When the reaction C5H13O3Si* + H* → C5H14O3Si at a full inhibitor layer of trimethoxy(propyl)silane (bound by Si(nPr)(OMe)3 + H* → SiC5H13O2* + CH4O; 2.8 per nm²) on amorphous SiO2 with 4.1 OH per nm² (1.45 nm² cell) is calculated with HSE06-D3(BJ)//r2SCAN+rVV10 (remark: r2SCAN+rVV10 missed its lab check on layers' densities and losses; one patch of a glass that a learned potential made; the slab has a lower form), the reaction energy with products adsorbed is 2.70 eV, the reaction energy to the separated products is 3.73 eV and the gaseous product desorption energy is 1.03 eV.
We ran r2SCAN on an O atom (bonded to 1 In and 2 Ga; 3.14 Å from the defect) at an O vacancy (charge +2; the missing O was bonded to 3 In and 1 Ga; nearest metals Ga at 2.1 Å, In at 2.3 Å, In at 2.4 Å, In at 2.5 Å and Zn at 3.1 Å) in amorphous InGaZnO4 (remark: such values missed their lab check; a learned potential made the glass; includes a lasting rearrangement of the glass) and found that its ¹⁷O C_Q is 5.02 MHz and its quadrupolar asymmetry parameter ηQ is 0.59.